compound; symmetry; system; method; remark; result
wurtzite BeO; P63mc; B_{i} migration, path: the lowest for long-range travel, charge +3; HSE06; "depends on the cell's size; not checked against measurements"; "migration barrier 1.84 eV; migration volume (positive if pressure raises the barrier) 7.4 Å³; slope of the migration barrier with tensile biaxial strain in the (001) plane -167 meV/%; slope of the migration barrier with tensile strain under uniaxial stress along [100] (minimum over orientations) -100 meV/%; slope of the migration barrier with tensile strain under uniaxial stress along [100] (maximum over orientations) -39 meV/%"
a-In–Ga–Zn–O with cation ratio In:Ga:Zn = 1:4:1; -; Ga atom (bonded to 4 O at 1.83 to 1.89 Å) (the higher in coupling of 2 such), quenched, defect-free, sample ID 3; r²SCAN with semicore states; "such values missed their lab check; a learned potential made the glass"; quadrupole coupling C_Q of ⁷¹Ga -14.2 MHz
diamond-cubic Ge; Fd-3m; C on Ge's site next to N on Ge's site, at the measured lattice, charge -3, C1 symmetry, local vibrational mode: the 3rd highest of 5, mainly a stretch of Ge-N; HSE06; -; harmonic wavenumber (64-site cell, one k-point) 530 cm-1
layered hexagonal phase of AlN containing zinc at 16.7% and silicon at 16.7% of the cation sites, constrained to stay flat; -; ε_xx = ε_yy = -2% referred to the wurtzite phase's (0001) plane, one SQS realization, Al32Zn8Si8N48; r²SCAN+rVV10; -; "effective coordination number of N 3.3; mean bond length of N 1.780 Å"
amorphous In-Ga-Zn oxide (In:Ga:Zn = 2:1:2); -; "In atom (bonded to 6 O; 2.65 Å from the defect) at interstitial H (charge -1; as a hydroxyl; nearest metals In at 2.6 Å, Zn at 2.6 Å, Zn at 2.6 Å, In at 2.7 Å and In at 2.8 Å)"; LAK on r²SCAN geometries; "such values missed their lab check, which had only other elements; a learned potential made the glass; it may ionize in a larger cell; metals trap two of the electrons, and in HSE06 such forms are almost never as stable as charge +1"; quadrupole coupling C_Q of ¹¹⁵In 230 MHz
interstitial H near the interface of pseudomorphic Ge on Si(001); -; 7.3 Å into Ge, measured from interface 1, 2 Ge bonds (q = +1), 1 Ge bonds (q = -1); HSE06; "one site in one model; a charge may be bound only by the small cell"; "net spin moment (charge state 0) 1 μB; length of the H atom's shortest bond, to Ge (charge state 0) 1.654 Å; intrinsic atomic orbital (IAO) charge of the H atom (charge state 0) -0.08 e; largest Hirshfeld spin of one atom, on Ge (charge state 0) 0.11 μB"
anatase polymorph of TiO2 with 1 Zn and 1 W incorporated substitutionally at Ti sites for every 16 formula units; -; lowest-energy configuration found, zero stress, space group Pmm2, ideal anatase axes a ≤ b; LDA; not checked against measurements; "lattice constant a 3.744 Å; lattice constant b 3.754 Å; lattice constant c 9.539 Å; volume per formula unit 33.51 Å³"
SiHCl3* ⟶ SiHCl2* + Cl* on a 7.6 nm⁻² Si-precovered, Si-terminated IrSi(011) surface (b < a < c); -; supercell area of 1.57 nm²; harmonic transition-state theory on RPBE//rev-vdW-DF2; the saddle is mainly another motion than the bond's breaking; log10 of the reaction probability per collision from the gas (300 °C) -11.1
β-Si3N4; -; titanium replacing silicon paired with a vacancy on the nitrogen sublattice (TiSi–VN), N site surrounded by 3 Si atoms averaging 1.74 Å away, m_tot(q = -2) = 1 μB, m_tot(q = -3) = 2 μB; HSE06; the spin is unsure; "transition level above valence band (-2/-3) 5.54 eV; transition level below conduction band (-2/-3) 0.23 eV"
ordered Hf0.5Zr0.5O2; Pc; lanthanum replacing hafnium paired with tantalum replacing hafnium (LaHf–TaHf), polar orthorhombic phase, Hf and Zr in alternate (001) planes, charge -1, spin 1/2, about C1 symmetry, nucleus: La with 8 O at 2.22 to 2.96 Å, part of the defect, 3.79 Å from the atom with the most spin; HSE06; "hardly checked against measurements for such a metal; the isotropic part lacks core polarization"; "principal ¹³⁹La hyperfine value (smallest in size) -1.11 MHz; principal ¹³⁹La hyperfine value (middle in size) -3.56 MHz; principal ¹³⁹La hyperfine value (largest in size) -3.80 MHz"
O-transfer step from adsorbed OC(O)CHC(O)O to the Pt(111) surface, OC(O)CHC(O)O* → OC(O)CHCO* + O*; -; -; r²SCAN+rVV10//rev-vdW-DF2; the same calculation in rev-vdW-DF2 missed its lab check; activation barrier from the adsorbed reactant 1.16 eV
a free-standing (001) film of 6 cation layers cut from monoclinic (P21/c) ZrO2; -; 2×1 cell, bare, doped with 2 Sc for Zr and 1 O vacancy per 54 Å² cell, dopants in the middle layers; PBEsol on r²SCAN+rVV10 geometries; "not checked against measurements; the doped film is only metastable; includes a rearrangement of a face"; "solution energy (taking up bixbyite Sc2O3 and giving off monoclinic ZrO2) 0.607 eV per Sc; magnitude of the change on doping in the vacuum-level step 0.24 eV"